Computed values

According to HSE06, Si on Hf's site next to Sn on Hf's site in monoclinic HfO2 [P21/c] (charge -1, spin 1/2, about C1 symmetry, nucleus: O with 2 Hf at 2.04 to 2.06 Å and 1 Sn at 2.16 Å, 2.16 Å from the atom with the most spin) (remark: this charge is never the stable one) has an isotropic hyperfine parameter a for ¹⁷O of -29.9 MHz, an anisotropic ¹⁷O hyperfine coupling constant b (A∥ = a + 2b) of -8.17 MHz, a CQ(¹⁷O) of 1.28 MHz, an EFG asymmetry parameter η of 0.73, a spin density integrated over the atom's Voronoi cell of 0.053 electrons and a s-orbital spin population in the atom's PAW sphere of 0.004 electrons. At the r2SCAN on HSE06 geometries level, the (W_Hf–Sc_Hf) defect complex in ordered Hf0.5Zr0.5O2 [Pc] (polar orthorhombic phase, Hf and Zr in alternate (001) planes, charge 0, spin 1/2, about C1 symmetry, nucleus: O with 1 W at 1.96 Å, 2 Zr at 2.13 to 2.23 Å and 1 Sc at 2.49 Å, 1.96 Å from the atom with the most spin) (remark: in a test radical the isotropic part was over 25% off the all-electron value) shows an isotropic hyperfine parameter a for ¹⁷O of -0.47 MHz and an anisotropic ¹⁷O hyperfine coupling constant b (A∥ = a + 2b) of -4.00 MHz. According to r2SCAN on HSE06 geometries, the Ir_Al defect in α-aluminum oxide [R-3c] (charge -3, spin 1/2, about C1 symmetry, nucleus: O with 4 Al at 1.79 to 2.08 Å, 2.84 Å from the atom with the most spin) (remark: this charge is never the stable one; in a test radical the isotropic part was over 25% off the all-electron value) has an isotropic hyperfine parameter a for ¹⁷O of -6.77 MHz and an anisotropic ¹⁷O hyperfine coupling constant b (A∥ = a + 2b) of -2.09 MHz. According to r2SCAN on HSE06 geometries, C on O's site next to Zr on Si's site in α-quartz SiO2 [P3221] (charge +1, spin 1/2, about C1 symmetry, nucleus: O with 1 Si at 1.61 Å and 1 Zr at 1.93 Å, 2.8 Å from the atom with the most spin) (remark: a lower, rearranged state exists; in a test radical the isotropic part was over 25% off the all-electron value) has an isotropic hyperfine parameter a for ¹⁷O of -11.6 MHz and an anisotropic ¹⁷O hyperfine coupling constant b (A∥ = a + 2b) of -5.37 MHz. At the HSE06 level, the (Si_Hf–N_O) defect complex in hafnon (hafnium silicate) (charge -2, spin 1/2, about C1 symmetry, nucleus: O with 1 Si at 1.60 Å and 1 Hf at 2.11 Å, 2.5 Å from the atom with the most spin) shows an isotropic hyperfine parameter a for ¹⁷O of -70.9 MHz, an anisotropic ¹⁷O hyperfine coupling constant b (A∥ = a + 2b) of -5.46 MHz, a CQ(¹⁷O) of -2.46 MHz, an EFG asymmetry parameter η of 0.82, a spin density integrated over the atom's Voronoi cell of 0.051 electrons and a s-orbital spin population in the atom's PAW sphere of 0.008 electrons. According to PBEsol on HSE06 geometries, the (V_O–V_O) defect complex in beta-gallium(III) oxide (charge +1, spin 1/2, on the O site with 3 Ga at a mean 1.91 Å and the O site with 3 Ga at a mean 1.87 Å, about C1 symmetry, nucleus: O with 3 Ga at 1.85 to 1.95 Å, 1.9 Å from the atom with the most spin) (remark: this charge is never the stable one) has an isotropic hyperfine parameter a for ¹⁷O of -21.1 MHz, an anisotropic ¹⁷O hyperfine coupling constant b (A∥ = a + 2b) of -5.94 MHz, a CQ(¹⁷O) of 6.73 MHz and a spin density integrated over the atom's Voronoi cell of 0.040 electrons. According to HSE06, the (F_O–F_O) defect complex in zircon (ZrSiO4) (charge +1, spin 1/2, about C2 symmetry, nucleus: O with 1 Si at 1.63 Å and 2 Zr at 2.13 to 2.26 Å, 4.35 Å from the atom with the most spin, mean of 2 alike) (remark: this charge is never the stable one) has an isotropic hyperfine parameter a for ¹⁷O of -1.33 MHz, an anisotropic ¹⁷O hyperfine coupling constant b (A∥ = a + 2b) of -0.16 MHz, a CQ(¹⁷O) of -2.75 MHz, an EFG asymmetry parameter η of 0.84 and a spin density integrated over the atom's Voronoi cell of 0.001 electrons. At the PBEsol on HSE06 geometries level, the (Mg_Ti–Mg_Ti) defect complex in rutile (titanium dioxide) (charge -1, spin 1/2, about C1 symmetry, nucleus: O with 3 Ti at 1.90 to 2.01 Å, 2.53 Å from the atom with the most spin) (remark: this charge is never the stable one) shows an isotropic hyperfine parameter a for ¹⁷O of -3.18 MHz, an anisotropic ¹⁷O hyperfine coupling constant b (A∥ = a + 2b) of -3.56 MHz and a spin density integrated over the atom's Voronoi cell of 0.021 electrons. According to HSE06, the (Sc_Zr–Ga_Zr) defect complex in baddeleyite (zirconium dioxide) (charge -1, spin 1/2, about C1 symmetry, nucleus: O with 1 Ga at 1.92 Å and 2 Zr at 2.03 to 2.15 Å, 2.73 Å from the atom with the most spin) (remark: this charge is never the stable one) has an isotropic hyperfine parameter a for ¹⁷O of -3.60 MHz, an anisotropic ¹⁷O hyperfine coupling constant b (A∥ = a + 2b) of -3.48 MHz, a CQ(¹⁷O) of -2.31 MHz, an EFG asymmetry parameter η of 0.21, a spin density integrated over the atom's Voronoi cell of 0.017 electrons and a s-orbital spin population in the atom's PAW sphere of 0.001 electrons. At the HSE06 level, the (V_O–B_Mg) defect complex in periclase (magnesium oxide) (charge +2, spin 1/2, about Cs symmetry, nucleus: O with 6 Mg at 2.07 to 2.15 Å, 3.69 Å from the atom with the most spin) shows an isotropic hyperfine parameter a for ¹⁷O of -18.5 MHz, an anisotropic ¹⁷O hyperfine coupling constant b (A∥ = a + 2b) of -2.88 MHz, a CQ(¹⁷O) of -0.55 MHz, an EFG asymmetry parameter η of 0.11, a spin density integrated over the atom's Voronoi cell of 0.019 electrons and a s-orbital spin population in the atom's PAW sphere of 0.002 electrons. According to HSE06, the W_Ti defect in antiferrodistortive STO (charge +1, spin 1/2, about C1 symmetry, nucleus: O with 1 Ti at 1.96 Å, 1 W at 1.97 Å and 2 Sr at 2.72 to 2.81 Å, 1.97 Å from the atom with the most spin) (remark: some of the distortion may be the host's own) has an isotropic hyperfine parameter a for ¹⁷O of 4.60 MHz, an anisotropic ¹⁷O hyperfine coupling constant b (A∥ = a + 2b) of -1.72 MHz, a CQ(¹⁷O) of -1.57 MHz, an EFG asymmetry parameter η of 0.16, a spin density integrated over the atom's Voronoi cell of 0.025 electrons and a s-orbital spin population in the atom's PAW sphere of -0.001 electrons. At the HSE06 level, the (V_Zn–S_O) defect complex in B4 zinc oxide (charge +1, spin 1/2, about C1 symmetry, nucleus: O with 4 Zn at 1.93 to 2.01 Å, 3.7 Å from the atom with the most spin) shows an isotropic hyperfine parameter a for ¹⁷O of -7.05 MHz, an anisotropic ¹⁷O hyperfine coupling constant b (A∥ = a + 2b) of -3.55 MHz, a CQ(¹⁷O) of -0.92 MHz, an EFG asymmetry parameter η of 0.22, a spin density integrated over the atom's Voronoi cell of 0.021 electrons and a s-orbital spin population in the atom's PAW sphere of 0.001 electrons. At the PBEsol on HSE06 geometries level, Al on Sn's site next to F on O's site in rutile SnO2 [P42/mnm] (charge +1, spin 1/2, about Cs symmetry, nucleus: O with 1 Al at 2.04 Å and 2 Sn at 2.24 Å, with the most spin) shows an isotropic hyperfine parameter a for ¹⁷O of -19.6 MHz, an anisotropic ¹⁷O hyperfine coupling constant b (A∥ = a + 2b) of -68.8 MHz, a CQ(¹⁷O) of -3.57 MHz and a spin density integrated over the atom's Voronoi cell of 0.478 electrons.